DFT results

Q: What does r2SCAN on HSE06 geometries give for Cu incorporated on the B sublattice in BN [No. 216] (charge state 0, spin S = 1, roughly C2v local symmetry)?
A: The N↑ − N↓ summed over all B atoms is 0.00 electrons, the N↑ − N↓ summed over all Cu atoms is 0.75 electrons and the N↑ − N↓ summed over all N atoms is 1.24 electrons.